Simulation summary

Calculations on Ta substituting for Ni at the Σ9 (221)[1-10] symmetric tilt grain boundary in CsCl-type NiAl (most stable site, one solute atom per 0.74 nm²) with r2SCAN meta-GGA yield a shortest Ta-Ni distance from the solute of 2.51 Å, a shortest Ta-Al distance from the solute of 2.61 Å, a Bader charge of the Ta solute of -0.61 e and a Voronoi volume of the Ta solute of 13.4 Å³.